crystal  space group  system  functional  vacancy formation energy of the least electronegative element [eV]  vacancy-induced change in total magnetic moment [Bohr magnetons]
LiNiPtGa4  P4/mmm, tetragonal  neutral lithium vacancy (V_Li)  r²SCAN  1.03  0.00